Computed values

DFT (r2SCAN) run on orthorhombic PtIrLa (No. 74) finished: DOS at the Fermi level = 0.63 per eV per atom
DFT (r2SCAN) run on monoclinic Al2V2Nb (No. 12) finished: average Bader charge of Nb = -0.10 e, average Bader charge of V = 0.17 e, average Bader charge of Al = -0.12 e
DFT (r2SCAN) run on tetragonal Ir3Cr2Mg (No. 123) finished: average volume of magnesium atoms by Bader partitioning = 5.1 Å³, average volume of chromium atoms by Bader partitioning = 9.3 Å³, average volume of iridium atoms by Bader partitioning = 20.3 Å³
DFT (r2SCAN) run on hexagonal ordered Rb0.5Na0.5Tl2 (No. 191) finished: real part of the dielectric constant at a wavelength of 633 nm = -9.9, imaginary permittivity ε″ at 633 nm = 22
DFT (r2SCAN) run on monoclinic Ga3Au2Y2 (No. 12) finished: computed band-gap energy = 0.0 eV
r²SCAN+rVV10 run on monoclinic C7H5ClN2O3 (No. 14) finished: electric field gradient (EFG) Vzz at chlorine nuclei = 37.3 ×10²¹ V/m², chlorine electric field gradient (EFG) asymmetry parameter = 0.28, absolute value of eQV_zz/h at the chlorine nucleus = 73.6 MHz, highest zero-field quadrupole resonance frequency of the Cl nuclei = 37.3 MHz
r²SCAN+rVV10 run on La4SnS3 (I4/mmm) finished: average Bader charge of La = 1.57 e, average Bader charge of Sn = -1.74 e, average Bader charge of S = -1.52 e
DFT (r2SCAN) run on Pd8GaBi2 (C2/m) finished: Drude plasma energy ħΩ_p = 4.17 eV, root-mean-square Fermi velocity = 5.64 ×10⁵ m/s, figure of merit ρ0λ = 16.8 ×10⁻¹⁶ Ω m², lowest free-carrier plasma energy = 3.98 eV, largest principal value of ωp = 4.46 eV, product of resistivity and electron mean free path along the most favourable axis = 14.7 ×10⁻¹⁶ Ω m²
r²SCAN+rVV10 run on triclinic C13H9N5O2 (No. 2) finished: rate of change of the band gap with pressure = -70.7 meV/GPa, computed hydrostatic deformation potential of the gap (dE_g/dlnV) = 0.96 eV, computed direct-gap volume deformation potential aV = 1.14 eV, bulk modulus = 13.6 GPa
r²SCAN+U run on monoclinic WVPbO6 (No. 5) finished: electric field gradient (EFG) Vzz at tungsten nuclei = -17.0 ×10²¹ V/m², tungsten electric field gradient (EFG) asymmetry parameter = 0.43
DFT (r2SCAN) run on trigonal In7Mg2 (No. 162) finished: perceptual lightness L* = 95, a* (CIELAB colour) = 0.00, b* (CIELAB color) = -1, colour coordinate C* (CIELAB) = 1
r²SCAN+SOC run on trigonal Nb2MnRa3O9 (No. 164) finished: magnetocrystalline anisotropy constant = 0.0072 MJ/m³, E_MAE = 0.0098 meV per magnetic atom
DFT (r2SCAN) run on orthorhombic Mg3O2H2F4 (No. 58) finished: enthalpy of formation = -3.0 eV per atom
r²SCAN+U shifted to the HSE06 gap run on triclinic CoFe3V2P6O24 (No. 1) finished: computed absorption onset energy minus bandgap = 0.05 eV, photon energy hν at the 10 per micron onset of direct absorption = 3.82 eV, direct-transition absorption coefficient α(589 nm) = 0.00 per μm, ideal solar conversion efficiency of a 0.5 micron thick PV cell without phonon-assisted absorption = 5.3 %
DFT (r2SCAN) run on Ba2ScAlO5 (Cm) finished: E_above_hull = 71 meV/atom, cohesive energy per atom = 6.16 eV per atom, theoretical density = 5.05 g/cm^3
hybrid DFT (HSE06) run on Li2Ca3BiO6 (C2/m) finished: computed min. direct gap = 2.30 eV
r²SCAN+SOC run on cubic SnFe6Sc12 (No. 204) finished: Fe orbital magnetic moment (spin quantization axis along a) = 0.037 μB
hybrid DFT (HSE06) run on CsAuSnSe3 (C2/m) finished: computed min. direct gap = 1.93 eV, bandgap calculated with spin–orbit coupling (SOC) = 1.84 eV, computed SOC-corrected minimum direct gap = 1.89 eV
DFT (r2SCAN) run on Na3Ca2NbO6 (Fddd) finished: mh* along c = 2.9 m0, hole effective mass along the a axis = 3.8 m0, hole effective mass along [010] = 12 m0
r²SCAN+U run on orthorhombic CrLaO3 (No. 74) finished: hole effective mass along the a axis = 3.3 m0, hole effective mass along [010] = 5.1 m0, mh* along c = 5.4 m0
DFT (r2SCAN) run on cubic InPdRuSc (No. 216) finished: interband part of Im ε(ω) at a photon energy of 3 eV = 15, interband part of Im ε(ω) at a photon energy of 5 eV = 8.4
DFT (r2SCAN) run on tetragonal AlNi7As2Te2 (No. 139) finished: perceptual lightness L* = 84, a* (CIELAB colour) = 0.00, b* (CIELAB color) = 6, colour coordinate C* (CIELAB) = 6
r²SCAN+rVV10 run on triclinic InRb3P2 (No. 2) finished: first-neighbor distance r(In–P) = 2.41 Å, first-neighbor distance r(Rb–P) = 3.23 Å, closest Rb–Rb contact distance = 3.32 Å
DFT (r2SCAN) run on orthorhombic KP4N7 (No. 62) finished: E(VB) − E(VB−1) = 0.00 eV